DFT results

Within GGA-PBEsol, the (100) face of orthorhombic Mg2ZnSSe2 (Cmc2_1) (6.2 Å film) is found to have a surface energy per unit area of 0.54 J/m^2. Within SOGGA, the (010) face of orthorhombic Ti6WIr5 (Cmmm) (12.9 Å film) (remark: doubtful: it includes the strain energy of another functional's geometry) is found to have a surface energy per unit area of 2.41 J/m^2. Within GGA-PBEsol, the (110) face of tetragonal CrAl (P4/nmm) (12.6 Å film) is found to have a surface energy per unit area of 2.12 J/m^2. The (100) face of orthorhombic CdZnS2 (Pmn2_1) (5.9 Å film) was studied in r2SCAN+D3(BJ)+SOC (remark: doubtful: it includes the strain energy of another functional's geometry), where its surface energy per unit area equals 0.59 J/m^2.